Calculated properties

LAK on r2SCAN geometries run on a-InGaZnO4 model prepared by cooling at 3 K/ps, O atom (bonded to 1 Ga and 3 Zn; 2.79 Å from the defect) at an O vacancy holding one H (charge +1; as H on metal; the missing O was bonded to 2 Ga and 1 Zn; nearest metals Ga at 1.8 Å, Ga at 2.0 Å, Zn at 2.7 Å, Zn at 2.9 Å and Zn at 3.2 Å) (remark: such values missed their lab check; a learned potential made the glass) finished: C_Q(¹⁷O) = 2.41 MHz
r2SCAN+rVV10 run on free-standing (110) slab of monoclinic (P21/c) Hf0.5Zr0.5O2 with 10 cation layers, Hf and Zr in alternate planes, bare (remark: not checked against measurements) finished: mean d(M–O_2c) on the higher-E_vac face = 1.98 Å, mean net atomic charge from Bader analysis for oxygen bonded to 2 cations at the surface with the higher vacuum energy level = -1.25 e, mean d(M–O_3c) on the higher-E_vac face = 2.11 Å, mean net atomic charge from Bader analysis for oxygen bonded to 3 cations at the surface with the higher vacuum energy level = -1.31 e
LAK run on TaRuTe4 in Pmn2_1, r2SCAN structure, axes a < b < c (remark: without dispersion, so weakly bound layers or chains may lie too far apart) finished: ballistic-limit conductance per cross-sectional area, current crossing the (111) plane = 0.243 ×10¹⁵ S/m²
HISS run on Si0.5Ge0.5(001)/SiO2 interface with Si0.5Ge0.5 pseudomorphically strained to Si, Si dangling bond (backed by two Si and one Ge, a model of the Pb1 centre) near the interface, 1.0 Å into the Si0.5Ge0.5 from interface 1, total charge +1, reaction: Si-H → bare Si + H in a nearby bond (remark: one path at one site in one model; the same calculation in HSE06 missed its lab check) finished: reverse activation energy = 0.73 eV